* rhombohedral Ti₃N₂ (#167): r2SCAN 300 K resistivity of 8-nm-wide square nanowires from r2SCAN, corrected for spin-orbit interaction where applicable 49.0 μΩ·cm, Drude relaxation time at 300 K (r2SCAN, with any spin-orbit correction) 12.7 fs, electrical resistivity due to phonon scattering at 77 K in the Ziman approximation, using r2SCAN with any correction for spin-orbit interaction 2.91 μΩ·cm, r2SCAN plasma energy including any spin-orbit correction 2.93 eV, relative increase in electron-phonon resistivity with temperature at 300 K in r²SCAN (spin-orbit correction included, if any) 0.442 % per K, ratio of worst-direction to best-direction resistivity in r2SCAN, after any SOC correction 1.47
* orthorhombic ScRhGa₃ (001) (#62): r2SCAN surface energy 1.4 J/m²
* rhombohedral Zr₃Ta₂C₅ (#166): anisotropic Eliashberg theory in r2SCAN superconducting transition temperature from anisotropic Eliashberg theory with the r2SCAN functional 3.7 K
* HfZrO4 (P21/c), temperature: 300, grain: 20, mass of: Hf, mass: 91.2: Boltzmann equation in r2SCAN, with Hf's mass set to 91.2 r2SCAN Boltzmann-transport lattice thermal conductivity κ_lat at 300 K, averaged over x, y and z, with the mass of one element artificially changed 17.22 W/(m·K), lattice thermal conductivity along the most conductive direction at 300 K (BTE, r2SCAN, atomic mass of one element changed) 21.20 W/(m·K), lattice thermal conductivity along the least conductive direction at 300 K (BTE, r2SCAN, one element's atomic mass modified) 15.06 W/(m·K), ratio of maximum to minimum directional lattice thermal conductivity at 300 K from the Boltzmann transport equation with r2SCAN and an altered atomic mass for one element 1.41, orientationally averaged lattice thermal conductivity κl at 300 K with monoisotopic elements and mass substitution on one species (Peierls–Boltzmann equation, r2SCAN) 17.38 W/(m·K), r²SCAN BTE mode-averaged phonon linewidth normalized by frequency at 300 K with mass substitution on one element 1.95 %
* trigonal LiMgAlF₆ (#150): r2SCAN+rVV10 calculated electronic band gap 9.0 eV
* rhombohedral LaGaTe₂ (#166): HSEsol formation enthalpy -1.1 eV atom⁻¹
* trigonal BiIn₂Te₃ (#164): r2SCAN+rVV10 Ep,mid/Ep,max of the three principal plasma energies 0.98, solar absorptivity of a planar surface 36 %, daylight transmittance at a film thickness of 10 nm 16 %, plasmonic quality factor −ε1/ε2 at 633 nm 0.23, reflectance (633 nm) 68 %, polarised reflectance contrast ΔR at 633 nm 1 points
* monoclinic CoTi₄S₈ (#12): r2SCAN width of the spectral range with hyperbolic behavior 0.00 eV, C* 3, CIE L* 66, color coordinate a* 1, yellowness (b*) 3, minimum plasma energy over polarizations 1.28 eV
* hexagonal Sc₃IrAl₃Ge₂ (#189), spin-orbit: if heavy: the Boltzmann equation for a metal (r2SCAN, scaled by Ziman's formula, with PBEsol's spin-orbit correction) electrical resistivity due to phonon scattering at 77 K in the Ziman approximation, using r2SCAN with any correction for spin-orbit interaction 5.34 μΩ·cm
* rhombohedral Ga₃O₃N (022̄1) (#166): r2SCAN+rVV10 surface energy 1.9 J/m²
* orthorhombic Y₂HfN₂ (#71): r2SCAN cell volume per atom 17 Å³/atom
* orthorhombic CaAg₂Al (#62): r2SCAN net transport spin polarization along the majority-spin direction 0.00 %, minimum plasma frequency over all directions 2.23 eV, largest principal plasma frequency 4.21 eV, resistivity–MFP product 25.8 10⁻¹⁶ Ω m², best-axis ρλ product 17.4 10⁻¹⁶ Ω m², highest ρλ among the transport axes 46.4 10⁻¹⁶ Ω m²